1. amorphous SiO2 with 4.1 OH/nm², bis(ethylcyclopentadienyl)ruthenium adsorbed on a full inhibitor layer of (diethylamino)trimethylsilane (bound by SiMe3(NEt2) + H* → SiC3H9* + C4H11N; 2.8 per nm²), less one molecule per cell,, A = 1.45 nm² per cell: optB88-vdW//r2SCAN+rVV10 (remark: not checked against measurements; one patch of a glass that a learned potential made; the slab has a lower form) molecular adsorption energy, E(surface + molecule) − E(surface) − E(molecule) -1.10 eV
2. amorphous InGaZnO4, Ga atom (bonded to 4 O; to 5 O without the defect; 2.28 Å from the defect) at an O vacancy (charge +2; the missing O was bonded to 2 Ga and 1 Zn; nearest metals Zn at 1.8 Å, Ga at 2.2 Å, Ga at 2.3 Å, Zn at 2.9 Å and Zn at 3.4 Å): r2SCAN (remark: not checked against measurements; a learned potential made the glass; without the cell's charged background, about 0.2 eV higher per unit of positive charge; with the core hole its sign may differ) Ga 1s BE shift (initial state only) vs. mean Ga BE of the defect-free film 0.04 eV, initial-state ΔBE(Ga 1s) vs. the same atom without the defect -0.09 eV